First-principles data

HfN₄Zr₃ (space group P-6m2), Ti atom occupying a Hf lattice site, 1 out of 4 | r2SCAN meta-GGA | density of states within about 0.4 eV of the Fermi level 0.270 states/eV per atom
Ba3In2Sn3 (space group Cmcm), Cd substituting for Sn (9-fold site), 8.33% Cd | r²SCAN+SOC | density of states within about 0.4 eV of the Fermi level 0.368 states/eV per atom
Cu₂LaMgSi₂ (space group C2/m) | GGA-PBEsol (remark: doubtful: it relaxed to a cell whose proportions differ from the given one's by over 8%) | density of states within about 0.4 eV of the Fermi level 0.357 states/eV per atom
EuNbO4 (space group C2/c), Hf substituting for Eu, 1 in 4 | HSE06 hybrid DFT | density of states within about 0.4 eV of the Fermi level 0.155 states/eV per atom | spin polarisation near the Fermi level 100 % | net spin moment of the cell 19 μB | largest spin moment on one atom 6.345 μB
WMn4Ru (space group F-43m), Hf substituting for W, 1 in 4 | BLYP (remark: doubtful: the average over energy may be far from the value at the Fermi level itself, and can even change the other way) | density of states within about 0.4 eV of the Fermi level 1.190 states/eV per atom
FeSbV (space group P6₃/mmc) | GGA-PBEsol | density of states within about 0.4 eV of the Fermi level 1.388 states/eV per atom | largest spin moment on one atom 0.000 μB
B2 ruthenium monosilicide, vanadium atom occupying a Ru lattice site, 1 out of 16 | r2SCAN meta-GGA | density of states within about 0.4 eV of the Fermi level 0.314 states/eV per atom
Al₂Pt₅Zn (space group Cmmm), neutral Al-on-Zn antisite defect, calculated in a cell of 32 atoms | GGA-PBEsol | density of states within about 0.4 eV of the Fermi level 0.196 states/eV per atom
MoNi₃Pt₄ (space group C2/m), neutral vacancy on the Ni sublattice (next to 4 Mo and 8 Pt), calculated in a cell of 32 atoms | vdW-DF2 | density of states within about 0.4 eV of the Fermi level 1.398 states/eV per atom | largest spin moment on one atom 0.001 μB
Ca₂PdSrY (space group P4/mmm), neutral Sr self-interstitial, calculated in a cell of 30 atoms | HSE06 hybrid DFT | density of states within about 0.4 eV of the Fermi level 0.824 states/eV per atom
Sr2Mg6Sn3 (space group P31m) | mBEEF | density of states within about 0.4 eV of the Fermi level 0.301 states/eV per atom
Sb₅Se₈ (space group F-43m), Cl atom occupying a Se lattice site (3-fold site), 1 out of 32 | rev-vdW-DF2 (remark: doubtful: the cells may differ in a second way, such as a distortion that only some of them made, so their differences needn't come from the stated change) | density of states within about 0.4 eV of the Fermi level 0.333 states/eV per atom
Pt₃Se₇TeZr (space group P3m1) | GFN1-xTB (tight binding) (remark: doubtful: it relaxed to a cell whose proportions differ from the given one's by over 8%) | density of states within about 0.4 eV of the Fermi level 0.656 states/eV per atom
NbPd₄Ta (space group Cmmm) | MS-B86bl | density of states within about 0.4 eV of the Fermi level 0.536 states/eV per atom
La2Pd3ZnSn4 (space group C222), Al substituting for Sn (site 1 of 3), 1 in 12 | SG4 | density of states within about 0.4 eV of the Fermi level 0.429 states/eV per atom
ZrNbN2 (space group P63mc), Hf substituting for Zr, 12.5% Hf | BEEF-vdW (remark: doubtful: the cells may differ in a second way, such as a distortion that only some of them made, so their differences needn't come from the stated change) | density of states within about 0.4 eV of the Fermi level 0.391 states/eV per atom
N₄TiV₂Zr (space group R3m), Ni atom occupying a vanadium lattice site (site 1 of 4), x_Ni = 25% | DFT-LDA | density of states within about 0.4 eV of the Fermi level 0.601 states/eV per atom | spin polarisation near the Fermi level -6.51 % | net spin moment of the cell 1.039 μB | largest spin moment on one atom 0.832 μB
MnPd9Ni2 (space group P4/mmm), neutral Mn-on-Pd antisite (site 1 of 4), 48-atom cell | GGA-PBEsol | density of states within about 0.4 eV of the Fermi level 1.310 states/eV per atom | spin polarisation near the Fermi level -24.44 % | net spin moment of the cell 34.74 μB | largest spin moment on one atom 3.843 μB
GaLa₂Ni₄Si₃ (space group P-4m2), neutral vacancy on the Si sublattice (4-fold site), calculated in a cell of 30 atoms | DFT-LDA | density of states within about 0.4 eV of the Fermi level 0.777 states/eV per atom
niobium gallium carbide MAX phase (space group P6₃/mmc), Hf atom occupying a Nb lattice site, 1 out of 16 | rev-vdW-DF2 | density of states within about 0.4 eV of the Fermi level 0.405 states/eV per atom
Al₆Co₅ (space group C2/m), Pt atom occupying a Co lattice site (14-fold site), 1 out of 15 | SOGGA | density of states within about 0.4 eV of the Fermi level 0.453 states/eV per atom
Ba₂Pd₃Sb₄Y (space group C222), Sn atom occupying a Sb lattice site (site 2 of 3), 1 out of 12 | GGA-PBEsol | density of states within about 0.4 eV of the Fermi level 0.388 states/eV per atom
RhV₇ (space group I4/mmm), Mo atom occupying a vanadium lattice site (next to 1 Rh and 13 V), 1 out of 28 | DFT-LDA | density of states within about 0.4 eV of the Fermi level 0.970 states/eV per atom
C₆NbSi₃Ta₂ (space group P3m1), Ge atom occupying a C lattice site (site 6 of 6), 1 out of 24 | SOGGA11 | density of states within about 0.4 eV of the Fermi level 0.230 states/eV per atom
Ni2SiGe (space group P21) | rSCAN | density of states within about 0.4 eV of the Fermi level 0.385 states/eV per atom
Sn5Ge2Si3 (space group Imm2), neutral Ge vacancy (site 2 of 2), 30-atom cell | HSE06 hybrid DFT | density of states within about 0.4 eV of the Fermi level 0.176 states/eV per atom
BaSrMn2O5 (space group P4/mmm), neutral O vacancy (site 1 of 2), 36-atom cell | GGA-PBEsol (remark: not the ground state) | density of states within about 0.4 eV of the Fermi level 0.255 states/eV per atom | spin polarisation near the Fermi level 23.53 % | net spin moment of the cell 29.87 μB | largest spin moment on one atom 3.203 μB
Se₂SnTe₄W₂, nanosheet | r2SCAN meta-GGA (remark: doubtful) | density of states within about 0.4 eV of the Fermi level 0.359 states/eV per atom
Ir₃LaNi₂ (space group P6/mmm) | HSE06 hybrid DFT | density of states within about 0.4 eV of the Fermi level 0.570 states/eV per atom
IrMo₃RuW₃ (space group R3), Pt atom occupying an Ir lattice site, 1 out of 4 | r²SCAN-L | density of states within about 0.4 eV of the Fermi level 1.016 states/eV per atom
Sc3Ni2In4 (space group P-6) | DFT-LDA | density of states within about 0.4 eV of the Fermi level 0.459 states/eV per atom
Mo₅W₃ (space group P4mm) | GGA-PBEsol | density of states within about 0.4 eV of the Fermi level 0.608 states/eV per atom